1. wurtzite LiBr, type: rock salt: derived from the RPA on a second structure type (on r2SCAN's orbitals) absolute RPA energy difference from the rock-salt form 4 meV per atom
2. wurtzite CdO [No. 186], type: rock salt: derived from the RPA on a second structure type (on r2SCAN's orbitals) absolute RPA energy difference from the rock-salt form 68 meV per atom